First-principles data

[SevenNet-0 (machine-learned potential)] zinc-blende GaSb (space group F-43m), +3% biaxial strain in the (001) plane: strain energy per atom = 8.601 meV/atom, average in-plane stress (tensile positive) = 1.470 GPa